crystal & case & theory & remark & result \\
\hline
silicon (amorphous, hydrogenated, 10 at.% H, cell formula H12Si108) & reaction Si-Si + HF → Si-F + H-Si of one molecule with one Si-Si bond, scission of a representative 2.36 Å Si–Si bond, attacked end attached to 4 Si, leaving end to 4 Si at 88°, 102° and 111° relative to the scissile bond & PBE0-D3(BJ) on r2SCAN+rVV10 geometries & barely checked against measurements; a learned potential made the glass; some cells of the glass have a lower form; probably about 0.2 eV too low, to judge by coupled cluster on molecules; the highest of 2 saddles & transition-state energy (relative to the free gas and the empty glass) 1.81 eV \\
amorphous Al2O3 with 7.2 OH per 100 Å² of surface & reaction [C2H3O2]* + Mo(PhEt)2 → [C2H3O2]Mo(PhEt)* + PhEt (Mo(PhEt)2 = bis(ethylbenzene)molybdenum) at a full inhibitor layer of acetic acid (bound by AcOH + OH* → C2H3O2* + H2O; 5.4 per nm²), less one molecule per cell,, slab cell with a surface area of 1.11 nm² & optB88-vdW//r2SCAN+rVV10 & not checked against measurements; a higher saddle may lie on the way; an unconfirmed saddle; one patch of a glass that a learned potential made; the reference layer relaxed to a lower form; the slab has a lower form & transition-state energy (relative to the separated reactants) 0.50 eV; activation barrier (from the adsorbed state) 1.45 eV \\
amorphous Si3N4 with 4.3 NH2 and 4.3 NH per nm² & reaction N-H* + HfCl4 → N-HfCl3* + HCl at a full inhibitor layer of dichlorodimethylsilane (bound by SiMe2Cl2 + H* → SiC2H6Cl* + HCl; 2.6 per nm²), 1.16 nm² cell & r2SCAN+rVV10 & not checked against measurements; its edge-sharing tetrahedra may be unusually reactive; one patch of a glass that a learned potential made; the slab has a lower form & transition-state energy (relative to the separated reactants) 0.69 eV; activation barrier (from the adsorbed state) 1.37 eV; shift of the transition-state energy by the inhibitor (inhibited less uninhibited surface, each at its best site) 1.98 eV; reaction energy (from the separated reactants to the adsorbed products) -0.11 eV; reaction energy (from the separated reactants to the separated products) 0.23 eV \\
amorphous HfO2 with 6.7 OH per nm² & reaction O-H* + HfI4 → O-HfI3* + HI at a full inhibitor layer of butylphosphonic acid (bound by BuPO3H2 + OH* → PC4H10O3* + H2O; 3.3 per nm²), less one molecule per cell,, 1.19 nm² cell & r2SCAN+rVV10 & not checked against measurements; from a constrained structure, not a true saddle; one patch of a glass that a learned potential made; the products lie above the transition state & transition-state energy (relative to the separated reactants) -0.57 eV; shift of the transition-state energy by the inhibitor (inhibited less uninhibited surface, each at its best site) 1.57 eV \\
m-ZrO2(-111) hydroxylated with 4.5 bridging OH nm⁻² & reaction O-H* + Ru(tmm)(CO)3 → O-Ru(CO)3(tmm·H)* (Ru(tmm)(CO)3 = tricarbonyl(trimethylenemethane)ruthenium) at a full inhibitor layer of bis(dimethylamino)dimethylsilane (bound by SiMe2(NMe2)2 + H* → SiC4H12N* + C2H7N; 2.3 per nm²), less one molecule per cell,, slab cell with a surface area of 1.33 nm² & ωB97M-V//r2SCAN+rVV10 & not checked against measurements & transition-state energy (relative to the separated reactants) 0.55 eV; activation barrier (from the adsorbed state) 1.63 eV; shift of the transition-state energy by the inhibitor (inhibited less uninhibited surface, each at its best site) 0.11 eV; reaction energy (from the separated reactants to the adsorbed products) -0.25 eV \\
amorphous SiO2 with 4.1 OH per 100 Å² of surface & reaction O-H* + MoOCl4 → O-MoOCl3* + HCl at a full inhibitor layer of acetic acid (bound by AcOH + OH* → C2H3O2* + H2O; 3.4 per nm²), slab cell with a surface area of 1.45 nm² & rev-vdW-DF2//r2SCAN+rVV10 & not checked against measurements; an unconfirmed saddle; one patch of a glass that a learned potential made; the slab has a lower form & transition-state energy (relative to the separated reactants) 1.59 eV; activation barrier (from the adsorbed state) 2.45 eV; shift of the transition-state energy by the inhibitor (inhibited less uninhibited surface, each at its best site) 1.88 eV \\
bare tetragonal W2N(001), of the β-Mo2N type & reaction H2 → H* + H* (with one H going to the surface's N), slab cell with a surface area of 1.46 nm² & r2SCAN+rVV10 & this method missed its lab check on barriers; the slab has a lower form & transition-state energy (relative to the separated reactants) 0.46 eV \\
organosilicate glass (SiCOH) with one methyl group to each Si (modelled as Si22C22O33H66) & reaction Si-O + HF → Si-F + H-O of one molecule with one Si-O bond, at one 1.62 Å bond picked as typical, with the attacked Si bonded to 3 O and 1 C, and the leaving O to 2 Si at an angle of 150° to the bond & rev-vdW-DF2 on r2SCAN+rVV10 geometries & barely checked against measurements; the glass is a bond-switching model; probably about 0.2 eV too low, to judge by coupled cluster on molecules & transition-state energy (relative to the free gas and the empty glass) 0.86 eV; activation barrier (from the molecule's lowest state beside the bond) 1.31 eV \\
Si36O75H6 model of amorphous SiO2 with a 1:6 OH-to-Si ratio & reaction Si-OH + H2O → Si-OH + H2O of one molecule with one Si-OH bond, at a representative 1.6 Å Si–O bond, with the attacked Si coordinated by 4 O, and the leaving O by 1 H and 1 Si at 126° to that bond & rev-vdW-DF2 on r2SCAN+rVV10 geometries & barely checked against measurements; the glass is a bond-switching model; probably about 0.2 eV too low, to judge by coupled cluster on molecules & transition-state energy (relative to the free gas and the empty glass) 0.83 eV \\
Mo (110), bare & reaction MoO2Cl2 → MoO2Cl2* (between the inhibitors) at a full inhibitor layer of 1-hexyne (bound by BuCCH → C6H9* + ½ H2; 5.9 per nm²), less one molecule per cell,, slab cell with a surface area of 1.54 nm² & optB88-vdW//r2SCAN+rVV10 & not checked against measurements; the top may be a constrained point on the way into the layer & transition-state energy (relative to the separated reactants) -0.24 eV; activation barrier (from the adsorbed state) 0.49 eV \\
Cu (111), bare & reaction [C5H7O2]* + Hf(NMe2)4 → NMe2* + [C5H7O2]Hf(NMe2)3* (Hf(NMe2)4 = tetrakis(dimethylamido)hafnium) at a full inhibitor layer of acetylacetone (enol) (bound by Hacac → C5H7O2* + ½ H2; 2.7 per nm²), slab cell with a surface area of 1.48 nm² & r2SCAN+rVV10 & not checked against measurements; an unconfirmed saddle & transition-state energy (relative to the separated reactants) -0.52 eV \\
amorphous Si2N2O (1.7 NH2/nm², 3.4 OH/nm², 3.4 NH/nm²) & reaction O-[C3H9Si]* + MoO2Cl2 → O-MoOCl2(O[C3H9Si])* at a full inhibitor layer of (dimethylamino)trimethylsilane (bound by SiMe3(NMe2) + H* → SiC3H9* + C2H7N; 2.5 per nm²), slab cell with a surface area of 1.18 nm² & r2SCAN+rVV10 & not checked against measurements; its edge-sharing tetrahedra may be unusually reactive; one patch of a glass that a learned potential made; the slab has a lower form & transition-state energy (relative to the separated reactants) 1.29 eV; activation barrier (from the adsorbed state) 1.75 eV; reaction energy (from the separated reactants to the adsorbed products) -0.26 eV \\
Si(001)-(2×1) with SB steps having rebonded edges and H passivation away from the reaction site & reaction Si3H8(g) → Si2H5* + SiH3* (dissociative adsorption) at the two atoms of the upper terrace's last dimer (bare Si and bare Si), lateral cell area of 4.73 nm² & HSE06-D3(BJ)//r2SCAN+rVV10 with a CCSD(T) cluster correction & r2SCAN+rVV10 missed its lab check on barriers & transition-state energy (relative to the separated reactants) 0.25 eV; reverse barrier 2.93 eV \\
bare Ru(0001) & reaction Hf(NEtMe)4 → Hf(NEtMe)3* + NEtMe* (Hf(NEtMe)4 = tetrakis(ethylmethylamido)hafnium) at a full inhibitor layer of aniline (bound by aniline → C6H6N* + ½ H2; 1.9 per nm²), 1.57 nm² cell & r2SCAN+rVV10 & not checked against measurements & transition-state energy (relative to the separated reactants) 0.42 eV; activation barrier (from the adsorbed state) 1.62 eV; shift of the transition-state energy by the inhibitor (inhibited less uninhibited surface, each at its best site) 3.51 eV; reaction energy (from the separated reactants to the adsorbed products) -1.14 eV \\
TiN(111), with a full layer of O in the places of the next N, and H on one O in three & reaction Ru(tmm)(CO)3 → Ru(tmm)(CO)2* + CO (Ru(tmm)(CO)3 = tricarbonyl(trimethylenemethane)ruthenium) at a full inhibitor layer of trimethoxy(propyl)silane (bound by Si(nPr)(OMe)3 + H* → SiC5H13O2* + CH4O; 1.8 per nm²), 1.62 nm² cell & rev-vdW-DF2//r2SCAN+rVV10 & not checked against measurements; from a constrained structure, not a true saddle & transition-state energy (relative to the separated reactants) 1.78 eV; activation barrier (from the adsorbed state) 2.27 eV; shift of the transition-state energy by the inhibitor (inhibited less uninhibited surface, each at its best site) 0.58 eV \\
bare W(110) & reaction HfCp2Me2 → Hf(C5H5)2Me* + Me* (HfCp2Me2 = bis(cyclopentadienyl)dimethylhafnium) at a full inhibitor layer of butylphosphonic acid (bound by BuPO3H2 → PC4H10O3* + ½ H2; 5.4 per nm²), 1.48 nm² cell & rev-vdW-DF2//r2SCAN+rVV10 & not checked against measurements; a surface atom is drawn up, over an unknown barrier; from a constrained structure, not a true saddle; its electronic state is in doubt; the inhibitors move aside, over an unknown barrier & transition-state energy (relative to the separated reactants) 11.48 eV; activation barrier (from the adsorbed state) 12.01 eV; shift of the transition-state energy by the inhibitor (inhibited less uninhibited surface, each at its best site) 13.36 eV \\
amorphous phosphosilicate with a 1:8 phosphorus-to-silicon atom ratio (represented by Si32P4O74) & reaction P=O + NH3 → P(NH2)-OH of one molecule with one P=O bond, mean value for 3 representative bonds & r2SCAN+rVV10 & barely checked against measurements; the glass is a bond-switching model; probably about 0.2 eV too low, to judge by coupled cluster on molecules & transition-state energy (relative to the free gas and the empty glass) 1.43 eV \\
organosilicate glass (SiCOH) in porous form (methyl:Si = 2:3, cell formula Si27C18O45H54) & reaction Si-CH3 + H2O → Si-OH + CH4 of one molecule with one Si-CH3 bond, at one 1.84 Å Si–C linkage selected for a low-energy saddle point, target Si bonded to 3 O and 1 C, leaving C to 3 H and 1 Si, with Si–C–X angles of 110°, 111° and 111° & r2SCAN+rVV10 & barely checked against measurements; the glass is a bond-switching model; probably about 0.2 eV too low, to judge by coupled cluster on molecules; includes a lasting rearrangement of the glass & transition-state energy (relative to the free gas and the empty glass) 1.57 eV \\
SiBCN glass (H atomic fraction 8%, model stoichiometry Si28B24N54C8H10) & reaction Si-C + NH3 → Si-NH2 + H-C of one molecule with one Si-C bond, at one 1.93 Å Si–C linkage selected for a low-energy saddle point, target Si bonded to 3 N and 1 C, leaving C to 2 B and 2 Si, with Si–C–X angles of 95°, 112° and 129° & r2SCAN+rVV10 & barely checked against measurements; the glass is a bond-switching model; this glass's gap and easiest reactions may be those of defects; probably about 0.2 eV too low, to judge by coupled cluster on molecules & transition-state energy (relative to the free gas and the empty glass) 0.40 eV; activation barrier (from the molecule's lowest state beside the bond) 1.22 eV \\
fluorinated silica glass (SiOF) at 7 at.% F (simulated as Si36F8O68) & reaction Si-F + HF → Si-F + HF of one molecule with one Si-F bond, r(Si–F) = 1.59 Å, one bond selected for low E_product, attacked Si CN = 1 (F) + 3 (O), leaving F CN = 1 (Si) & r2SCAN on r2SCAN+rVV10 geometries & barely checked against measurements; the glass is a bond-switching model; probably about 0.2 eV too low, to judge by coupled cluster on molecules & transition-state energy (relative to the free gas and the empty glass) 1.31 eV; activation barrier (from the molecule's lowest state beside the bond) 1.64 eV \\
Si44N62H26 supercell representing amorphous SiN:H with 20 at% H & reaction Si-N + NH3 → Si-NH2 + H-N of one molecule with one Si-N bond, mean value for 3 representative bonds & PBE0-D3(BJ) on r2SCAN+rVV10 geometries & barely checked against measurements; the glass is a bond-switching model; probably about 0.2 eV too low, to judge by coupled cluster on molecules; at some sites the attacked bond doesn't fully break & transition-state energy (relative to the free gas and the empty glass) 3.18 eV; activation barrier (from the molecule's lowest state beside the bond) 3.09 eV \\
SiOCN glass (H atomic fraction 11%, model stoichiometry Si40O40N18C10H14) & reaction Si-N + H2 → Si-H + H-N of one molecule with one Si-N bond, at one 1.74 Å bond picked for a low transition state, with the attacked Si bonded to 1 O, 1 N and 2 C, and the leaving N to 1 H and 2 Si at angles of 113° and 121° to the bond & rev-vdW-DF2 on r2SCAN+rVV10 geometries & barely checked against measurements; the glass is a bond-switching model; probably about 0.2 eV too low, to judge by coupled cluster on molecules; the highest of 2 saddles & transition-state energy (relative to the free gas and the empty glass) 1.76 eV; activation barrier (from the molecule's lowest state beside the bond) 1.90 eV \\